Calculated properties

When CrIr3 (space group Pm-3m, #221) is calculated with r2SCAN meta-GGA, the elastic tensor component C44 is 263.3 GPa, the max. atomic spin moment m_s is 2.420 μB, the Poisson's ratio (Voigt–Reuss–Hill average) is 0.218, the longitudinal sound velocity v_l (polycrystalline) is 5.650 km/s, the v_t (polycrystal) is 3.394 km/s and the θ_D from the mean sound velocity is 466.1 K.